First-principles data

1. PbHgIn2I4 [C2/m]: r²SCAN+rVV10 shifted to the HSE06 gap RI at 589 nm (30° from the c axis) 3.16, n(589 nm) at 51° from the a axis 3.35, refractive index for 589 nm light polarised parallel to the b-axis 4.05
2. KCuCl2F [I4/mcm]: r²SCAN shifted to the HSE06 gap refractive index perpendicular to the c axis at 589 nm 1.97, nc(589 nm) 1.94
3. Na3LaTi2Nb2O12 [C2]: r²SCAN shifted to the HSE06 gap n(589 nm) at 10° from the a axis 2.23, refractive index for 589 nm light polarised parallel to the b-axis 2.24, RI at 589 nm (10° from the c axis) 2.26
4. RbAcTiO4 [P2_1/m]: r²SCAN shifted to the HSE06 gap refractive index for 589 nm light polarised parallel to the b-axis 1.71, nc(589 nm) 1.72, refractive index at 589 nm normal to the bc plane 1.80
5. ZnAl2S4 [I-4]: r²SCAN shifted to the HSE06 gap refractive index perpendicular to the c axis at 589 nm 2.26, nc(589 nm) 2.25
6. Ca6N3HCl2 [P-3m1]: r²SCAN shifted to the HSE06 gap refractive index perpendicular to the c axis at 589 nm 2.17, nc(589 nm) 2.21
7. RbNaY2Cl8 [P2/m]: r²SCAN+rVV10 shifted to the HSE06 gap n(589 nm) at 34° from the a axis 1.65, refractive index for 589 nm light polarised parallel to the b-axis 1.70, RI at 589 nm (37° from the c axis) 1.73
8. GeTe2 [I-42d]: r²SCAN+rVV10 shifted to the HSE06 gap refractive index perpendicular to the c axis at 589 nm 4.03, nc(589 nm) 3.73